DFT results

formula	space group	case	theory	DOS within ~0.2 eV of EF [states/eV per atom]
Ni2SeTe2(001)	P-1	9.9 Å thick layer	DFT-LDA	0.697